DFT (PBEsol) run on tantalum molybdenum antimonide Ta3Mo3Sb2 in #155 finished: elastic constant C33 = 345.9 GPa, elastic constant C44 = 119.8 GPa, Poisson's ratio (Hill average) = 0.290, longitudinal speed of sound in a polycrystal = 5.295 km/s, transverse speed of sound in a polycrystal = 2.879 km/s, elastic Debye temperature = 371.9 K